Simulation summary

When a freestanding (010)-oriented ZrO2 thin film 6 cation layers thick, cut from the ferroelectric orthorhombic Pca2_1 phase (polar axis: c, surface substitution: O by NH, 2 per face, cell area: 27 Å²) is calculated with r²SCAN+rVV10 (remark: not checked against measurements), the E_surf (mean of both faces, relative to the crystal and free NH3 and H2O at 0 K) is 3.19 J/m², the energy with respect to the bulk monoclinic (P21/c) phase and isolated NH3 and H2O molecules at 0 K is 925.5 meV per cation, the relative energy of the parent bulk polymorph, referenced to bulk monoclinic P21/c is 34.8 meV per cation and the E_sub per O replaced by NH (referenced to the clean slab, NH3 consumed, H2O formed, negative if favored) is 0.921 eV.
When an O atom (bonded to 4 Zr at 2.06 to 2.53 Å; 4.1 Å into the amorphous ZrO2 from the electrode's outer plane) in a stack of TiN(001)–amorphous ZrO2–TiN(001) junction with O added at an areal density of 5.2 nm⁻² is calculated with PBEsol ΔSCF on r²SCAN geometries (remark: atoms' shifts narrowly missed their lab check; one small model of the interface; the oxide's binding energies are probably too high), the EB(O 1s) relative to EF, calibrated to one measured peak is 530.34 eV.
When H at the N position in beta-silicon nitride (P6_3/m) (2c (on the threefold axis) N site, neutral, H relaxed off the site, 1e20 defects/cm³, 300 K, relaxation-time approximation) is calculated with PBEsol (partly with r²SCAN force constants) + T-matrix and Boltzmann transport (remark: the same calculation in r2SCAN missed its lab check; this method makes the pure crystal's conductivity far too high; rough, as an atom is too loosely held to be harmonic), the phonon frequency at 50% cumulative lattice thermal conductivity is 3.9 THz and the phonon mean free path at 50% cumulative thermal conductivity is 72 nm.
We ran DFT (PBEsol) on Gd at the Si position in 4H-silicon carbide (-1 charged defect on a quasi-cubic Si site of the 4H lattice) (remark: from a small supercell, whose images affect the defect strongly) and found that its Gd–C distance to the 3 nearest C neighbors is 2.21 Å, its force constant k of the Gd–C stretch (3 nearest C atoms) is 13.0 eV/Å², its 4th shortest Gd–C interatomic distance is 2.25 Å and its k_stretch(Gd–C) for the 4th nearest C is 11.2 eV/Å².
When an In atom (bonded to 4 O; 3.13 Å from the defect) at interstitial H (charge -1; as H on metal; nearest metals In at 1.8 Å, In at 2.7 Å, In at 2.7 Å, In at 3.1 Å and In at 3.1 Å) in amorphous indium gallium zinc oxide with an atomic ratio of In:Ga:Zn = 10:1:1 is calculated with LAK on r²SCAN geometries (remark: such values missed their lab check, which had only other elements; a learned potential made the glass; usually not the lowest form at this charge), the ¹¹⁵In NQCC (C_Q) is 267 MHz.
When a Si atom (in C3H9Si; bonded to 3 C, and to S of the surface) of the adsorbed product of the step S-H* + SiMe3(NMe2) → S-SiMe3* + HNMe2 on zinc-blende ZnS(110), with one H2S for each top Zn, a third of them split into SH and H (adsorption density 0.82 nm⁻²) is calculated with r²SCAN on r²SCAN+rVV10 geometries (remark: the surface is metastable, as it has a lower form; the product may have lower forms), the ground-state Bader charge of Si is 2.73 e, the Bader atomic charge q(Si) in the core-hole final state, hole charge counted is 1.65 e and the increase in the adsorbate's Bader electron population with the core hole (an overestimate of the charge transfer) is 0.58.
When NiAs-type niobium monosulfide (P6_3/mmc) (geometry optimized at the r²SCAN level) is calculated with HSE06 hybrid DFT (remark: the lattice has imaginary phonons at 295 K in one or more functionals), the average Fermi velocity is 7.89 ×10⁵ m/s.
When germanium adatom on a free-standing trigonal-prismatic (2H) WSe2 monolayer is calculated with rev-vdW-DF2 (remark: not checked against measurements), the binding energy of the free neutral atom to the sheet (positive if bound) is 1.09 eV.
When an anatase TiO2 supercell of 16 formula units with 2 Ti replaced by La and 1 O vacancy (minimum-energy configuration among those examined, symmetry P1, at zero applied stress) is calculated with r²SCAN+rVV10 (remark: not checked against measurements; the anatase cell is partly reconstructed), the shortest lattice parameter is 3.783 Å, the length of the second-longest cell vector is 3.845 Å, the maximum lattice parameter is 9.714 Å, the V_cell/Z is 35.32 Å³ and the maximum atomic offset with respect to the ideal structure is 1.59 Å.
When gaseous ZnEt(OH) (name: ethyl(hydroxo)zinc) is calculated with CCSD(T)//ωB97X-D3(BJ) (remark: not checked against measurements; the ion is at best metastable), the adiabatic electron affinity is -0.21 eV and the E(neutral) − E(anion) at the anion's equilibrium geometry is 0.41 eV.
We ran LAK on r²SCAN geometries on an O atom (bonded to 2 In and 2 Zn at 1.88 to 2.28 Å) in amorphous InGaZnO4 with a low mass density of 4.75 g cm⁻³ (defect-free, melt-quenched sample 6) (remark: such values missed their lab check; a learned potential made the glass) and found that its oxygen-17 quadrupolar coupling C_Q is 2.10 MHz.
When Zr at the Si position paired with H in an interstitial position in alpha-quartz silicon dioxide (charge 0, spin 1/2, about C1 symmetry, nucleus: Si with 4 O at 1.61 to 1.62 Å, 4.93 Å from the atom with the most spin) is calculated with PBEsol on HSE06 geometries (remark: this charge is never the stable one; the isotropic part lacks core polarization), the A_iso(²⁹Si) is -27.0 MHz and the b(²⁹Si) (A∥ = a + 2b) is -0.97 MHz.
When the reaction NH3* + O* → NH2* + OH* on Ir(111) precovered with 7.8 O per nm² (1.03 nm² of surface per periodic cell) is calculated with harmonic transition-state theory on rev-vdW-DF2 (remark: this method missed its lab check on clean surfaces' barriers), the log10 of the forward rate constant in s⁻¹ at 200 °C, per site at unit coverages is 5.7, the log10 of the forward rate constant in s⁻¹ at 300 °C, per site at unit coverages is 7.1, the log10 of the forward rate constant in s⁻¹ at 400 °C, per site at unit coverages is 8.1 and the log₁₀(k_−1/s⁻¹), reverse step, per site with θ = 1 for each reacting adsorbate, T = 300 °C is 13.1.
We ran RPBE//rev-vdW-DF2 on the decomposition of surface-bound NH3 to surface-bound NH2 and H on Mo(110) with 1.7 coadsorbed (CH3)3CN per nm² (1.75 nm² of surface per periodic cell) and found that its activation energy (Ea) relative to the adsorbed reactant state is 0.90 eV and its ETS − E(separately adsorbed products) is 1.64 eV.
We ran HSE06-D3(BJ)//r²SCAN+rVV10 with a ωB97M-V cluster correction on the etch step (*Si)SiF3 + HF(g) → *SiH + SiF4(g) (HF breaking the last Si-Si back bond; once the site has reacted with 2 F2) on F-terminated Si(110) (one F per surface Si atom) (computational cell spanning 1.25 nm² in the surface plane) (remark: not checked against measurements) and found that its E_ads = E(surface + reactant) − E(surface) − E(reactant) is -0.18 eV.
We ran binary-encounter-Bethe (BEB) theory on Hartree-Fock orbitals with an ωB97M-V threshold on gaseous Si(OH)2(OEt) (name: ethoxodihydroxosilicon) (remark: not checked against measurements) and found that its electron-impact total ionization cross section (TICS) at 50 eV is 11.4 Å², its electron-impact total ionization cross section (TICS) at 70 eV is 12.5 Å², its electron-impact total ionization cross section (TICS) at 100 eV is 12.6 Å², its electron-impact total ionization cross section (TICS) at 200 eV is 10.5 Å², its electron-impact total ionization cross section (TICS) at 500 eV is 6.35 Å² and its electron-impact total ionization cross section (TICS) at 1000 eV is 3.90 Å².
We ran HISS on Al replacing In, plus added H, near the interface of an amorphous Al2O3 layer on amorphous In3GaZn2O8 (6.6 Å deep in a-In3GaZn2O8, measured from interface 1) (remark: one site in one model; shallow levels aren't counted; includes a wider rearrangement of the stack) and found that its stable defect charge at EF − EV = 0, with EV that of a-In3GaZn2O8 is 3 e and its defect charge state with the Fermi level at the conduction band edge of amorphous In3GaZn2O8 is 1 e.
We ran B2GP-PLYP-D3(BJ)//ωB97X-D3(BJ) on the gas-phase ion-pair formation e⁻ + SbCl2(NMe2) → SbCl2⁻ + NMe2⁺ + e⁻ (remark: not checked against measurements; a ground state's spin is unsure; the ion is taken intact, though it has a lower isomer) and found that its 0 K thermochemical threshold energy is 9.43 eV.
We ran RPBE on a regular Si-O bond near the interface of SiO2 on the polar faces of GaN (1.3 Å into the amorphous SiO2 from interface 1, the Ga face, (0001), of GaN against SiO2, total charge 0, reaction: Si-O + H2O → Si-OH + H-O) (remark: one path at one site in one model; an end point may not be fully relaxed; the products have a lower arrangement; not checked against measurements) and found that its energy of the final state with respect to the neutral site plus free H2O is -0.49 eV.
We ran detailed balance with unit sticking on rev-vdW-DF2 on CO2 on Rh(111) (remark: this method missed its lab check on binding energies) and found that its log10(kd/s⁻¹) for desorption at 200 °C is 12.3, its log10(kd/s⁻¹) for desorption at 300 °C is 12.4 and its log10(kd/s⁻¹) for desorption at 400 °C is 12.5.
When splitting of chemisorbed CH3CH into adsorbed CH2CH and a hydrogen adatom on Si-terminated Mo3Si(110) is calculated with optB88-vdW//rev-vdW-DF2 (remark: not checked against measurements), the reaction energy E_rxn, non-interacting separate adsorbates is 0.30 eV.
When the reaction Si-CH3 + HF → Si-F + CH4 of one molecule with one Si-CH3 bond in hydrogenated amorphous silicon carbonitride (SiCN:H) with 39% H (modelled as Si36N22C28H54) (at one 1.87 Å bond picked for a low transition state, with the attacked Si bonded to 2 N and 2 C, and the leaving C to 3 H and 1 Si at angles of 110°, 111° and 113° to the bond, at the transition state) is calculated with r²SCAN+rVV10 (remark: the glass is a bond-switching model; other bonds change too), the Bader atomic charge Q of the attacked silicon centre is 2.92 e, the Bader charge on the leaving C atom is -0.63 e, the atoms-in-molecules (AIM) net charge of the molecule's fluorine is -0.82 e and the net Bader charge on the transferring H is 0.40 e.
When the reaction SiIN(C(CH3)(NCH(CH3)2))(CH(CH3)2)* → SiN(C(CH3)(NCH(CH3)2))(CH(CH3)2)* + I* on Si-terminated CoSi2(111) is calculated with harmonic transition-state theory on RPBE//rev-vdW-DF2, the log₁₀ of the forward rate constant kf (s⁻¹) at 200 °C is 6.5, the log₁₀ of the forward rate constant kf (s⁻¹) at 300 °C is 7.6, the log₁₀ of the forward rate constant kf (s⁻¹) at 400 °C is 8.4 and the log₁₀(k_−1/s⁻¹), reverse step, per site with θ = 1 for each reacting adsorbate, T = 300 °C is -0.9.
When the surface reaction Ta(N(CH3)2)(ads) → Ta(ads) + N(CH3)2(ads) on Al3Ta(110) (Al termination) is calculated with harmonic transition-state theory on rev-vdW-DF2 (remark: this method missed its lab check on barriers; no saddle was found on the path), the log₁₀ of the forward rate constant kf (s⁻¹) at 200 °C is 6.3, the log₁₀ of the forward rate constant kf (s⁻¹) at 300 °C is 7.4, the log₁₀ of the forward rate constant kf (s⁻¹) at 400 °C is 8.2 and the log₁₀(k_−1/s⁻¹), reverse step, per site with θ = 1 for each reacting adsorbate, T = 300 °C is 11.8.